Simulation summary

When a neutral Te vacancy (site 1 of 6) in a sheet of BiSb3Te6 (20-atom cell, from the pure elements) is calculated with PBEsol, the defect formation energy is 1.21 eV.
When V_Sr^{×} in SrCa2F6 (I4/mmm) (relative to the pure elements, supercell of 36 atoms) is calculated with r2SCAN, the defect formation energy is 14.96 eV.
When a neutral B vacancy in TiNbB4 (P-3m1) (54-atom cell, from the pure elements) is calculated with LDA (remark: doubtful: it includes the strain energy of another functional's geometry), the defect formation energy is 1.70 eV.
When a neutral Zn vacancy (site 1 of 2) in MgCdZn2S4 (P3m1) (32-atom cell, from the pure elements) is calculated with PBE, the defect formation energy is 4.10 eV.